Computed values

1. surface reaction AlH(CH<sub>3</sub>)<sub>2</sub>_ad → Al(CH<sub>3</sub>)<sub>2</sub>_ad + H_ad on Al-terminated Al<sub>3</sub>Ta(110) in the presence of 8.6 coadsorbed Cl per nm², surface cell area 1.4 nm²: harmonic transition-state theory on RPBE//rev-vdW-DF2 (remark: the layer has a lower arrangement that the search missed; the surface itself rearranges; counts from the reactant's rearranged layer; may include a further rebuilding of the surface; the barrier may be too low, as DFT didn't follow the whole path) log10 of the probability of reaction per impinging gas molecule at 300 °C, provided the layer does not block it -10.0
2. h-BN (P6<sub>3</sub>/mmc), Mg<sub>B</sub>–H<sub>i</sub> pair, at the measured lattice, charge -1, spin 1/2, about Cs symmetry, nucleus: N with 1 H at 1.02 Å, 2 B at 1.44 Å and 1 Mg at 2.17 Å, 3.69 Å from the atom with the most spin: r2SCAN on HSE06 geometries (remark: this charge is never the stable one; in a test radical the isotropic part was over 25% off the all-electron value) isotropic part of the nitrogen-14 hyperfine tensor 9.37 MHz, ¹⁴N anisotropic hyperfine constant b (A∥ = a + 2b) 1.60 MHz
3. polar orthorhombic (Pca21) HfO2 with Ba on 3.12% of the cation sites and Ta on 6.25% of the cation sites, stress-free, one quasi-random Hf29Ta2BaO64 cell, uniform polarization reversal with oxygen crossing the cation planes, through Pbcm: DFT (PBEsol) (remark: the same calculation in r2SCAN+rVV10 missed its lab check; real films switch at far lower fields) theoretical intrinsic coercivity from the steepest slope of the polarization-reversal path, forward 18.0 MV/cm, backward intrinsic coercive field (maximum-slope estimate from the switching path) 18.6 MV/cm
4. antipolar orthorhombic (Pbca) HfO2 with Gd on 6.25% of the cation sites and F on 3.12% of the anion sites, stress-free, one quasi-random Hf30Gd2O62F2 cell: DFT (r2SCAN) (remark: not checked against measurements) smallest of the three pseudocubic lattice parameters 5.031 Å, intermediate pseudocubic lattice parameter 5.094 Å, longest edge of the pseudocubic cell 5.252 Å
5. bare W(110), F atom (bonded to 2 W of the surface; one of 2 alike) of reacted SF4 (split into S (on W) and 4 × F (on W)), coverage 0.88 per nm²: r2SCAN+rVV10 (remark: other products may be lower) shortest F(adsorbate)–W(surface) bond length 2.11 Å, longest adsorbate–surface F–W bond 2.12 Å, height z (z = 0 at the top heavy atom of the adsorbate-free surface) 1.6 Å
6. baddeleyite-type HfO<sub>2</sub>, point defect Rh<sub>i</sub>, charge +2, spin 1/2, about Ci symmetry, nucleus: O with 1 Rh at 2.01 Å and 3 Hf at 2.16 to 2.19 Å, 2.01 Å from the atom with the most spin, mean of 2 alike: r2SCAN on HSE06 geometries C<sub>Q</sub>(¹⁷O) -4.70 MHz, Voronoi spin population of the atom 0.000 electrons
7. reaction SiH3CH3* → SiH2CH3* + H* on Si-terminated IrSi(011) (axes b < a < c) precovered with 4.4 PF3 per nm², surface cell area 1.57 nm²: harmonic transition-state theory on rev-vdW-DF2 (remark: this method missed its lab check on clean surfaces' barriers; any barrier to entering the layer is left out) log10 of the probability of reaction per impinging gas molecule at 300 °C, provided the layer does not block it -3.8
8. Al<sub>8</sub>SbAs<sub>7</sub> (F-43m), point defect Si<sub>i</sub>, ordered phase of the alloy: r2SCAN with HSE06 band edges (remark: a lower state may be missing; a charge may not be stable) ZPL for capture of a valence-band hole (initial charge state +1) 1.10 eV
9. ZrHfO<sub>4</sub> (Pc), W<sub>Hf</sub>–H<sub>i</sub> pair, spin-polarized, total moment 1 μB at charge state -2 and 0 μB at charge state -3, not the lowest-energy structure but a metastable one at charge state -2: HISS (remark: the host also self-traps holes; such values missed their lab check) E<sub>em</sub> for hole capture at q = -3 (vertical, if radiative) 4.57 eV
10. hydroxylated α-Al<sub>2</sub>O<sub>3</sub>(0001) with 15.3 bridging OH/nm², reaction O-AlMe(OiPr)* + O3 → O-AlMe(OCMe2-OOOH)* (oxidant's insertion; following O-H* + AlMe2(OiPr) → O-AlMe(OiPr)* + CH4; the grafted Al is bonded to one O and one OH of the surface), 1.37 nm² surface cell: r2SCAN+rVV10 (remark: not checked against measurements; a barrierless path may exist; a higher saddle may lie on the way; a lower path may exist; a spin crossing wasn't calculated; an electron probably moves on adsorption; its electronic state is in doubt; one determinant describes ozone poorly; the surface has already gained unpaired spins) activation energy from the adsorbed state 0.90 eV
11. beta-Ga2O3 (C2/m), Al on Ga's site next to Be on Ga's site, charge 0, at a 6-fold site of Ga and a 4-fold site of Ga, C1 symmetry: DFT (r2SCAN) average Be–O bond length over 3 bonds to the defect Be 1.636 Å, average Al–O bond length over 4 bonds to the defect Al 1.909 Å, total magnetic moment (spin contribution) 1 Bohr magnetons
12. a single Al adatom on Mo(211): r2SCAN+rVV10 (remark: this method missed its lab check on metal adatoms; the slab's magnetism may be an artefact) adsorption energy relative to the free atom (negative = bound) -4.862 eV
13. anatase polymorph of TiO<sub>2</sub> doped substitutionally with 1 Pb (for Ti) and interstitially with 2 H per 16 formula units, stress-free C2 cell, most stable atomic arrangement found, axes from the ideal anatase lattice (a ≤ b), evaluated for a single domain at 0 K with strain clamped: DFT-LDA (remark: the same calculation in r2SCAN+rVV10 missed its lab check) lowest principal static k-value 26.5, intermediate principal component of the diagonalized static dielectric tensor 38.6, static dielectric constant ε<sub>s</sub> (largest principal component) 40.9
14. Nb (Im-3m), substitutional Al (Nb site) at the 1/2⟨111⟩ dislocation of edge character, Burgers vector b = 1/2⟨111⟩, ξ = ⟨112⟩, glide on (110), linear defect density of 1 per 8.0 Å: r2SCAN on PBEsol geometries (remark: this method missed its lab check in other metals) E<sub>b</sub> to the dislocation, positive if attractive 0.29 eV
15. zinc-blende GaP (F-43m), point defect Hg<sub>Ga</sub>, charge 0, spin 1/2, about Cs symmetry, nucleus: P with 4 Ga at 2.36 to 2.37 Å, 3.76 Å from the atom with the most spin, mean of 2 alike: hybrid DFT (HSE06) (remark: probably depends on the cell's size; sensitive to the k-mesh) Voronoi spin population of the atom 0.044 electrons, spin-up minus spin-down s occupation in the atom's PAW sphere 0.001 electrons, p-projected spin magnetization within the atom's PAW sphere 0.029 electrons
16. Al<sub>2</sub>Cu (I4/mcm), substitutional-interstitial Mn-F pair (Mn on the Cu site), θ-type cell of 96 sites, r = 3.31 Å, 1 common host neighbour, 2 Al around F: DFT (r2SCAN) change in relaxation volume upon pair formation 0.1 Å^3, max. displacement of a matrix atom 0.45 Å, d<sub>min</sub>(Mn-Cu) 2.42 Å, Mn off-site displacement 0.04 Å, d<sub>min</sub>(F-Al) 1.77 Å
17. an O vacancy holding one H in amorphous In-Ga-Sn-Zn oxide (In:Ga:Sn:Zn = 2:1:1:2), mean over sites: DD-PBE0 (remark: a learned potential made the glass; not checked against measurements; leaves out levels buried in the valence band, so may be too shallow; some of its traps are shallow in r2SCAN, and may ionise in a larger cell) ε<sub>def</sub> − E<sub>CBM</sub> (occupied Kohn-Sham level), q = -1 -1.48 eV
18. H_i near the interfaces of the ZrO<sub>2</sub>/SiO<sub>2</sub>/Si(001) stack, 1.6 Å deep in a-ZrO<sub>2</sub> from interface 3, the 2nd SiO<sub>2</sub>/ZrO<sub>2</sub> interface, bonded to 1 O at q = +1, to 2 Zr at q = -1: hybrid DFT (HSE06) (remark: one site in one model; the glass itself may hold the carrier; its depth differs with its charge; this method missed its lab check) defect level (+1/-1) above E<sub>V</sub> of silicon 0.69 eV, distance of the (+1/-1) trap level below E<sub>C</sub> of Si 0.44 eV, trap energy E<sub>T</sub> − E<sub>V</sub> for the +1/-1 transition, with respect to the a-ZrO<sub>2</sub> valence band 3.96 eV, trap level (+1/-1) below E<sub>C</sub> of a-ZrO<sub>2</sub> 1.10 eV, trap energy E<sub>T</sub> − E<sub>V</sub> for the +1/-1 transition, with respect to the a-SiO<sub>2</sub> valence band 4.54 eV, trap level (+1/-1) below E<sub>C</sub> of a-SiO<sub>2</sub> 2.93 eV
19. rutile GeO<sub>2</sub>, point defect Ag<sub>Ge</sub>, total magnetic moment 1 μB for q = 0 and 2 μB for q = -1: HISS (remark: such values missed their lab check) lattice relaxation energy in charge state 0, starting from the relaxed structure of charge state -1 0.98 eV, Huang–Rhys S of the final charge state 0 after a vertical transition at the geometry of charge state -1 13, effective vibrational energy ħΩ of the charge 0 state along the 0/-1 configuration coordinate 67 meV, lattice relaxation energy in charge state -1, starting from the relaxed structure of charge state 0 1.08 eV, Huang–Rhys S of the final charge state -1 after a vertical transition at the geometry of charge state 0 15, effective vibrational energy ħΩ of the charge -1 state along the 0/-1 configuration coordinate 68 meV
20. a-InGaZnO<sub>4</sub> (cooling rate 3 K/ps), O atom (of those within 4 Å) whose 1s level changes most at an O vacancy (charge +2): r2SCAN with half a core hole (remark: such values missed their lab check; a learned potential made the glass; some sites aren't minima in HSE06; some sites include a lasting rearrangement of the glass) ΔE<sub>centroid</sub>(O K-edge), defect minus pristine at the same atom, mean of 3 sites bonded to 3 In -0.13 eV, mean O K-edge center-of-mass shift with respect to the defect-free structure at the same site, 3 sites bonded to 1 In, 2 Ga and 1 Zn 0.04 eV, mean O K-edge center-of-mass shift with respect to the defect-free structure at the same site, 4 sites bonded to 1 In, 1 Ga and 1 Zn -0.01 eV, mean O K-edge center-of-mass shift with respect to the defect-free structure at the same site, 4 sites bonded to 1 In, 1 Ga and 2 Zn -0.27 eV
21. polar orthorhombic (Pca21) ZrO2 with Al on 12.5% of the cation sites and compensating vacancies on 3.12% of the O sites, with the dopants filling adjacent cation planes in turn, normal to the polar phase's a axis, stress-free, Zr28Al4O62 cell, lowest unconstrained path found for polarization reversal in 32 formula units: HSE06 on r2SCAN+rVV10 geometries (remark: not checked against measurements; the polar phase is strongly distorted) activation barrier for ferroelectric switching 39.9 meV per formula unit
22. atomic O on Cp-precovered Ru(10-15) (1.8 Cp/nm²), surface cell area 1.69 nm²: rev-vdW-DF2 (remark: this method missed its lab check on clean surfaces) formation energy referenced to gas-phase H<sub>2</sub>O and H<sub>2</sub> -0.90 eV
23. Co_Al at the NiAl(110)/α-quartz SiO<sub>2</sub>(0001) coincidence interface with O-terminated SiO<sub>2</sub>, one solute atom per 1.74 nm², with SiO<sub>2</sub> strained 2.9% and 0.8% to fit a 15:8 surface-cell match at 30° rotation: RPBE (remark: not checked against measurements; an idealized interface, with no sites tried inside the SiO2; the partner has distorted) energy change on moving the solute from a substitutional site in bulk NiAl to the most stable segregation site -0.22 eV
24. wurtzite ZnO (P6<sub>3</sub>mc), S<sub>O</sub>–V<sub>Zn</sub> pair, charge -1, spin 1/2, about Cs symmetry, nucleus: O with 4 Zn at 1.96 to 1.99 Å, 3.59 Å from the atom with the most spin, mean of 2 alike: hybrid DFT (HSE06) (remark: this charge is never the stable one) p-projected spin magnetization within the atom's PAW sphere 0.020 electrons
25. amorphous LaAlO3, reaction La-O + H2 → La-H + H-O of one molecule with one La-O bond, at one 2.22 Å bond picked for a low product, with the attacked La bonded to 6 O, and the leaving O to 3 La at angles of 118° and 127° to the bond: transition-state theory on r2SCAN+rVV10 (remark: not checked against measurements; a learned potential made the glass; the search is unsure in glasses with a metal; the attacked bond doesn't fully break; no tunnelling or back reaction) log₁₀ of the elementary-step rate constant in s⁻¹ once the molecule has reached the bond, at 400 °C 9.5, log₁₀ of the pseudo-first-order rate constant per bond in s⁻¹, in equilibrium with gas at 1 bar and 400 °C 2.3, log₁₀ of the elementary-step rate constant in s⁻¹ once the molecule has reached the bond, at 900 °C 10.8, log₁₀ of the pseudo-first-order rate constant per bond in s⁻¹, in equilibrium with gas at 1 bar and 900 °C 4.2
26. 6-atom Zn cluster on a free-standing MoS<sub>2</sub> monolayer with 1/16 of the top-layer S atoms removed, best structure from the search, no reaction with the substrate: r2SCAN+rVV10 (remark: this method missed its lab check; a larger cell may hold a lower, longer shape) ΔE per atom relative to bulk metal 0.73 eV, E<sub>b</sub>/n relative to isolated gas-phase atoms (positive = bound) 0.95 eV
27. amorphous indium gallium zinc oxide with an atomic ratio of In:Ga:Zn = 10:1:1, O atom (bonded to 3 In and 1 Ga; 3.63 Å from the defect) at interstitial H (charge -1; as a hydroxyl; nearest metals In at 2.5 Å, In at 2.6 Å, In at 2.7 Å, In at 2.7 Å and In at 3.0 Å): LAK on r2SCAN geometries (remark: such values missed their lab check; a learned potential made the glass; it may ionize in a larger cell; metals trap two of the electrons, and in HSE06 such forms are almost never as stable as charge +1; includes a lasting rearrangement of the glass) C_Q (e²qQ/h) of ¹⁷O -2.43 MHz
28. anatase TiO<sub>2</sub>, point defect Cu<sub>Ti</sub>, total magnetic moment 4 μB for q = +1 and 3 μB for q = 0: hybrid DFT (HSE06) (remark: the same atoms are lower as another defect; such energies were too low in their lab check) vertical PL energy, conduction band electron captured by the defect at q = +1 1.77 eV
29. amorphous indium gallium zinc oxide with an atomic ratio of In:Ga:Zn = 1:1:2, Zn atom (bonded to 4 O; 4.00 Å from the defect) at an O vacancy holding two H (charge +2; as one H on metal and a hydroxyl; the missing O was bonded to 2 In and 2 Zn; nearest metals Zn at 1.9 Å, In at 2.2 Å, In at 2.5 Å, Zn at 2.6 Å and Ga at 3.3 Å): DFT (r2SCAN) (remark: not checked against measurements; a learned potential made the glass; without the cell's charged background, about 0.2 eV higher per unit of positive charge; with the core hole its sign may differ) initial-state Zn 1s core-level shift (CLS) from the mean Zn binding energy in the defect-free film 0.19 eV, initial-state Zn 1s core-level shift (CLS) from the same atom's binding energy in the pristine structure -0.01 eV
30. amorphous Ga-Zn mixed oxide with a molar Ga-to-Zn ratio of 5:1, O atom (bonded to 3 Ga; 2.93 Å from the defect) at an O vacancy with one H 2.1 Å away (charge -1; as H on metal; the missing O was bonded to 3 Ga; the metals nearest to the vacant site are Ga at 1.5 Å, Ga at 1.6 Å, Ga at 2.1 Å, Ga at 3.2 Å and Zn at 3.3 Å): DFT (r2SCAN) (remark: not checked against measurements; a learned potential made the glass; metals trap two of the electrons; without the cell's charged background, about 0.2 eV higher per unit of positive charge; with the core hole its sign may differ) initial-state O 1s core-level shift (CLS) from the mean O binding energy in the defect-free film 0.06 eV, initial-state O 1s core-level shift (CLS) from the same atom's binding energy in the pristine structure -0.28 eV
31. amorphous indium gallium zinc oxide with an atomic ratio of In:Ga:Zn = 1:4:1, Ga atom (bonded to 5 O; to 4 O without the defect; 2.70 Å from the defect) at interstitial H (charge -1; as a hydroxyl; nearest metals Zn at 2.4 Å, Ga at 2.4 Å, Ga at 2.4 Å, Ga at 2.5 Å and Ga at 2.7 Å): DFT (r2SCAN) (remark: such values missed their lab check; a learned potential made the glass; metals trap two of the electrons, and in HSE06 such forms are almost never as stable as charge +1; includes a lasting rearrangement of the glass) ⁷¹Ga quadrupolar coupling constant C_Q -9.4 MHz, electric-field-gradient (EFG) asymmetry η 0.64
32. 4H-SiC (P6<sub>3</sub>mc), As<sub>Si</sub>–V<sub>Si</sub> pair, Si_k–Si_k site pair, M(q = -1) = 2 μ_B, M(q = -2) = 1 μ_B: DFT (r2SCAN) (remark: the spin is unsure; such values missed their lab check) lattice relaxation energy in charge state -1, starting from the relaxed structure of charge state -2 0.29 eV, Huang–Rhys S of the final charge state -1 after a vertical transition at the geometry of charge state -2 4.0, effective vibrational energy ħΩ of the charge -1 state along the -1/-2 configuration coordinate 63 meV, lattice relaxation energy in charge state -2, starting from the relaxed structure of charge state -1 0.28 eV, Huang–Rhys S of the final charge state -2 after a vertical transition at the geometry of charge state -1 3.6, effective vibrational energy ħΩ of the charge -2 state along the -1/-2 configuration coordinate 65 meV